First-principles data

formula, space group, case, theory, remark, result
zinc-blende GaAs, F-43m, "N on As's site next to Si on Ga's site, charge 0, spin 1/2, about Cs symmetry, nucleus: Ga with 1 N at 2.14 Å and 3 As at 2.49 to 2.52 Å, 3.3 Å from the atom with the most spin", HSE06, "this charge is never the stable one; probably depends on the cell's size; rough, as it's sensitive to the k-mesh; the isotropic part lacks core polarization", ⁶⁹Ga principal hyperfine coupling constant (smallest in magnitude) 152 MHz; gallium-69 hyperfine parameter along the principal axis of second-strongest coupling 153 MHz; ⁶⁹Ga principal hyperfine coupling constant (largest in magnitude) 168 MHz
Sb_6 on single-layer MoTe₂, -, unreacted with the surface, HSE06+D3(BJ)//r²SCAN+rVV10, the same calculation in r2SCAN+rVV10 missed its lab check; the flat form isn't level, heaped or upright minus flat-lying energy difference -1.72 eV
individual Zr atom on the (0001) surface of Mg, -, -, transition-state theory on PBEsol with r²SCAN+rVV10's prefactor, the same calculation in r2SCAN+rVV10 missed its lab check on barriers, jump rate per path along the easiest diffusion direction at 25 °C 5e+09 s⁻¹; jump rate per path along the easiest diffusion direction at 100 °C 1.5e+10 s⁻¹; jump rate per path along the easiest diffusion direction at 250 °C 5.4e+10 s⁻¹
"B₂H₆ on GaN(0001), top Ga atoms three-quarters OH-terminated and one-quarter H₂O-terminated", -, "coverage 0.95 per nm², reacted: split into B2OH6 (with OH from the surface, unbound) and H (on Ga), 1 B-H bond opened", ωB97M-V//r²SCAN+rVV10, "not checked against measurements; the slab has an unscreened polarization field; the surface is metastable, as it has a lower form; other products may be lower", reactive adsorption energy relative to the gas-phase molecule (negative = exothermic) -0.79 eV
a single Fe adatom at a B step (with a triangular microfacet) of Pt(111), -, -, r²SCAN+rVV10, this method missed its lab check on metal adatoms; the slab's magnetism may be an artefact, "adatom binding energy at the foot of the step, relative to the free atom (negative if bound) -5.364 eV"
"Zn_6 on hydroxylated monoclinic HfO₂(1̄11) (2.3 terminal, 2.3 bridging OH per nm²)", -, unreacted with the surface, PBEsol, "the same calculation in r2SCAN+rVV10 missed its lab check; the flat form may be barely stable, or a saddle; the flat form isn't level", heaped or upright minus flat-lying energy difference -0.47 eV
the reaction N2O* → N2* + O* on Mo(110) precovered with 10.7 CO per nm², -, 1.12 nm² cell, optB88-vdW//rev-vdW-DF2, "the same calculation in rev-vdW-DF2 missed its lab check on clean surfaces' barriers; the layer rearranges into a higher form than its reference, and a lower one may exist; any barrier to entering the layer is left out", saddle-point energy with respect to the gaseous reactant -1.07 eV
clean (001) face of TiSi₂ in the C54 structure, -, "C atom (in C3H9Si; bonded to 3 H and Si, and to Ti of the surface) of reacted SiMe3(OMe) (split into C3H9Si (on Si and Ti) and CH3O (on Ti)), coverage 0.64 per nm²", r²SCAN ΔSCF on r²SCAN+rVV10 geometries, "not checked against measurements; the thin slab distorts; the surface is metastable, as it has a lower form; other products may be lower", "core-level C 1s binding-energy shift (relative to C bonded to 3 H and Si in gaseous SiMe3(OMe), after adding the adsorbate-free surface's work function) -1.56 eV; initial-state part of the C 1s shift (relative to C bonded to 3 H and Si in gaseous SiMe3(OMe), after adding the adsorbate-free surface's work function) 1.11 eV; final-state (screening) part of the C 1s shift (relative to C bonded to 3 H and Si in gaseous SiMe3(OMe), after adding the adsorbate-free surface's work function) -2.67 eV"
the gas-phase dissociative electron attachment e⁻ + Hf(OMe)4(OMe2) → Hf(OMe)3(OMe2)⁻ (as loosely held pieces) + OCH3, -, -, PBE0-D3(BJ)//ωB97X-D3(BJ), not checked against measurements, 0 K thermochemical limit for the reaction 4.76 eV
OsAl, "Pm3̄m, No. 221", "vacancy-mediated migration of Fe, on Al's site, paired with a vacancy of Al", r2SCAN, this method missed its lab check, E_a for diffusion at constant c_v 4.81 eV
non-crystalline In-Ga oxide of metal composition In:Ga = 1:2, -, "In atom (bonded to 5 O; 3.96 Å from the defect) at interstitial H (charge -1; as a hydroxyl; nearest metals Ga at 2.5 Å, In at 2.7 Å, Ga at 3.1 Å, In at 3.2 Å and Ga at 3.2 Å)", r2SCAN, "such values missed their lab check, which had only other elements; a learned potential made the glass; the structure isn't a minimum in HSE06; metals trap two of the electrons, and in HSE06 such forms are almost never as stable as charge +1; includes a lasting rearrangement of the glass", ¹¹⁵In quadrupole coupling C_Q (eQV_zz/h) 196 MHz; asymmetry parameter η of the electric field gradient tensor 0.89
Pca2_1 HfO₂ (100) slab in vacuum (6 cation layers), -, "polar axis c, 1×2 cell, bare, doped with 2 Sm for Hf and 1 O vacancy per 51 Å² cell, dopants in the middle layers", LDA on r²SCAN+rVV10 geometries, not checked against measurements; the doped film is only metastable; includes a rearrangement of a face, Sm incorporation energy from bixbyite Sm₂O₃ with monoclinic HfO₂ formed 0.742 eV per Sm; vacuum-level step change abs(ΔE_vac(doped) − ΔE_vac(undoped)) 0.64 eV
a-Al₂O₃ with 7.2 surface OH sites per nm², -, "band of the O-H stretch of OH bonded to two Al (the higher in wavenumber of 2 such; one mode per cell), 1.1 nm² cell", r²SCAN+rVV10, "such values missed their lab check in r2SCAN+rVV10; one small patch, and a learned potential made the glass", ν̃_harm 3866 cm-1; anharmonic vibrational frequency in the Morse approximation 3680 cm-1; harmonic frequency with H replaced by D 2816 cm-1
non-crystalline In-Ga oxide of metal composition In:Ga = 1:5, -, "Ga atom (bonded to 4 O; 3.85 Å from the defect) at an O vacancy (charge +2; the missing O was bonded to 3 Ga; nearest metals Ga at 2.1 Å, Ga at 2.3 Å, Ga at 2.7 Å, Ga at 2.7 Å and Ga at 3.8 Å)", HSE06 on r²SCAN geometries, such values missed their lab check; a learned potential made the glass, nuclear quadrupole coupling constant C_Q of ⁷¹Ga -22.9 MHz
amorphous oxide with a metal composition of In:Ga:Zn = 1:1:2, -, "Ga atom (bonded to 4 O; 3.80 Å from the defect) at an O vacancy holding one H (charge -1; as H on metal; the missing O was bonded to 2 Ga and 1 Zn; nearest metals Ga at 1.5 Å, Ga at 1.7 Å, Zn at 2.1 Å, Zn at 3.2 Å and Zn at 3.4 Å)", r2SCAN, "not checked against measurements; a learned potential made the glass; metals trap two of the electrons, and in HSE06 such forms are almost never as stable as charge +1; without the cell's charged background, about 0.2 eV higher per unit of positive charge; with the core hole its sign may differ", initial-state contribution to the Ga 1s binding energy shift from the average over Ga atoms in the defect-free film 0.22 eV; initial-state gallium 1s core-electron binding energy minus that of the same atom without the defect -0.07 eV
rhodium aluminide, "Pm3̄m, No. 221", "Iᵢ, most stable site, I next to 2 Al and 4 Rh, host Al displaced off the lattice sites, I taken from I2 gas", RPBE on rescaled r²SCAN geometries, "not checked against measurements; the small cell strains the interstitial, raising its energy", E_sol (no ZPE) 11.43 eV; heat of solution with the ZPE correction calculated in r2SCAN 11.47 eV